Calculated properties

Q: What does DFT-PBEsol give for O4 Ru1 V1 [#65] (lattice parameters set to RuNbO4 values)?
A: The mean distance to the nearest neighbour is 1.981 Å and the mean distance from the V site to its 6 nearest neighbours is 1.983 Å.

Task: estimate the DFT-PBE result for N3 Nb5 V1 [#8] ((001)-plane biaxial strain: +1.5%, cell clamped out of plane).
Answer: mean distance to the nearest neighbour 2.125 Å, shortest distance from Nb to its first shell of neighbours 2.148 Å and longest distance from Nb to its first shell of neighbours 2.229 Å

Task: estimate the DFT-PBEsol result for WO2 [P42/mnm] (on the lattice of ZrO2).
Answer: mean distance to the nearest neighbour 2.041 Å and mean distance from the W site to its 6 nearest neighbours 2.105 Å

Task: estimate the DFT-PBEsol result for CoPt2Ni [Cm] (-1.5% uniaxial strain along [100], other dimensions held).
Answer: mean distance to the nearest neighbour 2.553 Å, shortest distance from Co to its first shell of neighbours 2.546 Å and longest distance from Co to its first shell of neighbours 2.721 Å

Task: estimate the DFT-PBEsol result for Ge1 N2 O1 Si1 [#4] ((001)-plane biaxial strain: +2.4%, cell clamped out of plane).
Answer: mean distance to the nearest neighbour 1.710 Å, shortest distance from Ge to its first shell of neighbours 1.778 Å and longest distance from Ge to its first shell of neighbours 1.856 Å

Task: estimate the DFT-PBEsol result for CeIrAs [P63/mmc] (on the lattice of CeNiAs).
Answer: mean distance to the nearest neighbour 2.573 Å and mean distance from the Ir site to its 3 nearest neighbours 2.334 Å

Q: What does DFT (r2SCAN) give for TiW4Ru5 [P4/mmm] (+2.4% biaxial strain in the (001) plane, other dimensions held)?
A: The mean distance to the nearest neighbour is 2.726 Å, the shortest distance from W to its first shell of neighbours is 2.760 Å and the longest distance from W to its first shell of neighbours is 2.938 Å.

Q: What does DFT-PBE give for C5 Nb2 Zr3 [#139] (lattice parameters set to Ta3Nb2C5 values)?
A: The mean distance to the nearest neighbour is 2.214 Å and the mean distance from the Zr site to its 6 nearest neighbours is 2.247 Å.

Task: estimate the DFT-PBEsol result for Hg1 Se1 [#186] (lattice parameters set to HgS values).
Answer: mean distance to the nearest neighbour 2.549 Å and mean distance from the Se site to its 4 nearest neighbours 2.550 Å

Q: What does DFT-PBE give for Hf1 N4 Sc3 [#221] (under uniaxial strain of +3% in the [001] direction, other dimensions fixed)?
A: The mean distance to the nearest neighbour is 2.256 Å, the shortest distance from Hf to its first shell of neighbours is 2.256 Å and the longest distance from Hf to its first shell of neighbours is 2.324 Å.

Q: What does DFT-PBE give for ordered In0.25Sc0.5Ga0.25N [#119] (sheared by +3% between the [100] and [001] axes)?
A: The mean distance to the nearest neighbour is 2.172 Å, the shortest distance from In to its first shell of neighbours is 2.265 Å and the longest distance from In to its first shell of neighbours is 2.306 Å.

Task: estimate the DFT-PBE result for NaCl-type LiBr (sheared by +3.6% between the [001] and [110] axes).
Answer: mean distance to the nearest neighbour 2.756 Å, shortest distance from Br to its first shell of neighbours 2.756 Å and longest distance from Br to its first shell of neighbours 2.756 Å

Q: What does DFT-PBEsol give for Ge1 S4 Sb1 Y1 [#119] (lattice parameters set to GeBiSbS4 values)?
A: The mean distance to the nearest neighbour is 2.689 Å and the mean distance from the Y site to its 6 nearest neighbours is 2.729 Å.

Task: estimate the DFT-PBEsol result for Ga1 O7 Sc1 Si2 [#5] (lattice parameters set to ScInSi2O7 values).
Answer: mean distance to the nearest neighbour 1.734 Å and mean distance from the Ga site to its 6 nearest neighbours 2.076 Å

Q: What does DFT-PBE give for Al4 Sr1 [#139] (under uniaxial strain of +3% in the [001] direction, other dimensions fixed)?
A: The mean distance to the nearest neighbour is 2.849 Å, the shortest distance from Al to its first shell of neighbours is 2.692 Å and the longest distance from Al to its first shell of neighbours is 2.716 Å.

Q: What does DFT (LDA) give for Cu1 Ni1 Rh2 [#8] (under uniaxial strain of +1.5% in the [100] direction, other dimensions fixed)?
A: The mean distance to the nearest neighbour is 2.541 Å, the shortest distance from Cu to its first shell of neighbours is 2.552 Å and the longest distance from Cu to its first shell of neighbours is 2.626 Å.

Task: estimate the DFT-PBE result for a sheet of Sc2Se2Te (+1.5% biaxial strain in its plane).
Answer: mean distance to the nearest neighbour 2.766 Å, height between the outermost atoms 6.384 Å, shortest distance from Sc to its first shell of neighbours 2.642 Å and longest distance from Sc to its first shell of neighbours 2.910 Å

Q: What does DFT-PBE give for B27 TiSi (sheared by +2.4% between the [010] and [100] axes)?
A: The mean distance to the nearest neighbour is 2.476 Å, the shortest distance from Ti to its first shell of neighbours is 2.553 Å and the longest distance from Ti to its first shell of neighbours is 2.769 Å.

Q: What does DFT (LDA) give for a two-dimensional crystal of I1 N1 Nb1?
A: The mean distance to the nearest neighbour is 2.316 Å, the height between the outermost atoms is 8.083 Å, the lattice constant a is 3.317 Å and the mean distance from the Nb site to its 3 nearest neighbours is 2.020 Å.

Task: estimate the DFT-PBEsol result for Ni1 Ru3 Y2 [#166] ((11-20)-plane biaxial strain: +3%, cell clamped out of plane).
Answer: mean distance to the nearest neighbour 2.768 Å, shortest distance from Ni to its first shell of neighbours 2.670 Å and longest distance from Ni to its first shell of neighbours 2.689 Å

Q: What does DFT-PBEsol give for O5 Ta1 V1 [#10] (lattice parameters set to TaNbO5 values)?
A: The mean distance to the nearest neighbour is 1.857 Å and the mean distance from the V site to its 6 nearest neighbours is 1.952 Å.

Task: estimate the DFT-PBEsol result for ordered Sn0.5Si0.5O2 [#65] ((100)-plane biaxial strain: -4.5%, cell clamped out of plane).
Answer: mean distance to the nearest neighbour 1.795 Å, shortest distance from O to its first shell of neighbours 1.739 Å and longest distance from O to its first shell of neighbours 2.195 Å

Task: estimate the DFT-PBEsol result for a two-dimensional crystal of Ge3 S4 Se2.
Answer: mean distance to the nearest neighbour 2.431 Å, height between the outermost atoms 2.933 Å, lattice constant a 3.459 Å, lattice constant b 17.93 Å and mean distance from the Ge site to its 6 nearest neighbours 2.453 Å

Task: estimate the DFT-PBE result for Sn2GeSeTe2 [P-3m1] (+2.4% shear strain between [0001] and [1-100]).
Answer: mean distance to the nearest neighbour 2.997 Å, shortest distance from Te to its first shell of neighbours 2.997 Å and longest distance from Te to its first shell of neighbours 3.196 Å

Task: estimate the DFT-PBE result for B1 Nb4 P1 Te2 [#164] ((0001)-plane biaxial strain: +1.5%, cell clamped out of plane).
Answer: mean distance to the nearest neighbour 2.539 Å, shortest distance from P to its first shell of neighbours 2.444 Å and longest distance from P to its first shell of neighbours 2.444 Å

Task: estimate the DFT-PBEsol result for a two-dimensional crystal of Cd1 Ge1 O4 Sn2.
Answer: mean distance to the nearest neighbour 2.092 Å, height between the outermost atoms 2.217 Å, lattice constant a 4.194 Å and mean distance from the Cd site to its 4 nearest neighbours 2.178 Å

Q: What does DFT-PBE give for Cd2 Hf1 O6 Pb1 [#87] (lattice parameters set to Cd2HfSnO6 values)?
A: The mean distance to the nearest neighbour is 2.109 Å and the mean distance from the Pb site to its 6 nearest neighbours is 2.128 Å.

Q: What does DFT (LDA) give for Pb1 Sb2 Sn1 [#160] (lattice parameters set to PbSnBi2 values)?
A: The mean distance to the nearest neighbour is 3.070 Å and the mean distance from the Sb site to its 6 nearest neighbours is 3.137 Å.

Q: What does rVV10 give for ordered W0.25Mo0.75O3 [#6] (under uniaxial strain of +2% in the [100] direction, other dimensions fixed)?
A: The mean distance to the nearest neighbour is 1.783 Å, the shortest distance from O to its first shell of neighbours is 1.689 Å and the longest distance from O to its first shell of neighbours is 1.971 Å.

Task: estimate the DFT (LDA) result for Ge9Si [R3m] (+2.4% biaxial strain in the (0001) plane, other dimensions held).
Answer: mean distance to the nearest neighbour 2.444 Å, shortest distance from Ge to its first shell of neighbours 2.401 Å and longest distance from Ge to its first shell of neighbours 2.474 Å

Task: estimate the DFT-PBEsol result for Cd5 Hg1 Se2 Te4 [#156] (lattice parameters set to HgZn5Se2Te4 values).
Answer: mean distance to the nearest neighbour 2.578 Å and mean distance from the Cd site to its 4 nearest neighbours 2.613 Å

Q: What does DFT-PBEsol give for Ag2 Ba1 Se2 [#164] (lattice parameters set to BaAg2S2 values)?
A: The mean distance to the nearest neighbour is 2.714 Å and the mean distance from the Se site to its 4 nearest neighbours is 2.630 Å.